Computed values

| compound | method | remark | segregation energy from the energetically most favorable site in bulk rhodium (negative if exothermic) [eV] |
|---|---|---|---|
| grain boundary diffusion of N along the Σ5 (210)[001] symmetric tilt grain boundary in fcc Rh | RPBE | the same calculation in r2SCAN missed its lab check | -1.05 |